DFT results

When P substituting for O (site 1 of 14) in La2Si2O7 [P1] (1 in 28) is calculated with r²SCAN+rVV10 (remark: doubtful: it includes the strain energy of another functional's geometry), the substitution energy is 6.80 eV. When a fluorine dopant on an oxygen site (site 1 of 4) in MgSiO₃ [No. 44] (1 in 18) is calculated with PBEsol, the substitution energy is 2.72 eV. When a germanium dopant on a zinc site in pyrite-type ZnO₂ (1 in 8) is calculated with OFR2 (remark: doubtful: it includes the strain energy of another functional's geometry), the substitution energy is 1.92 eV. When Br substituting for S (site 1 of 3) in Ag3AsS4 [Pmn21] (1 in 16) is calculated with r2SCAN, the substitution energy is -0.08 eV. When a tantalum dopant on a plutonium site in PuNiGa [No. 157] (1 in 9) is calculated with PBEsol (remark: not the ground state), the substitution energy is 0.90 eV. We ran r²SCAN+D3(BJ) on a chlorine dopant on a sulfur site (site 1 of 3) in ordered W₀.₂₅Mo₀.₇₅S₀.₇₅Se₁.₂₅ [No. 6] (1 in 6) and found that its substitution energy is 1.13 eV. When a molybdenum dopant on an antimony site in Cu₃SbTe₄ [No. 31] (1 in 4) is calculated with LDA (remark: doubtful: it includes the strain energy of another functional's geometry), the substitution energy is 1.16 eV. When Mn substituting for Co (site 1 of 2) in LiCoSO4F [P-1] (1 in 4) is calculated with r²SCAN+rVV10, the substitution energy is -1.90 eV. We ran rev-vdW-DF2 on Te substituting for Cl (site 1 of 3) in Ru2Cl5Br [Amm2] (1 in 20) (remark: doubtful: it includes the strain energy of another functional's geometry) and found that its substitution energy is 1.21 eV. When a tin dopant on a phosphorus site (next to 4 In) in ordered In₀.₈₇₅Al₀.₁₂₅P₀.₂₅Sb₀.₇₅ [No. 6] (1 in 4) is calculated with MS0 (remark: doubtful: it includes the strain energy of another functional's geometry), the substitution energy is 0.58 eV. When C substituting for O in MgY3O [C2/m] (1 in 7) is calculated with MACE-MPA-0 (machine-learned potential), the substitution energy is 4.75 eV. When Al substituting for B in NiB [C2/c] (1 in 16) is calculated with HSE06, the substitution energy is 1.28 eV.